Calculated properties

PBEsol+D3 run on SnHgSeTe in R3m, sheet, 2 layers finished: calculated band gap = 0.00 eV
r2SCAN+D3(BJ) run on ZnSn3O4 in I4mm, sheet, 3 layers finished: mean distance to the nearest neighbour = 2.073 Å, height between the outermost atoms = 11.60 Å, mean spacing of the layers = 4.640 Å
r2SCAN meta-GGA run on CaPdPb in P-62m, neutral antisite calcium on the palladium sublattice (Ca(Pd)) (next to 6 Ca and 3 Pb), calculated in a cell of 27 atoms finished: density of states within about 0.4 eV of the Fermi level = 0.428 states/eV per atom
r2SCAN+SOC run on HfZr4Se10 in R-3m, (10-11) surface plane, d_slab = 8.5 Å finished: electron affinity = 5.51 eV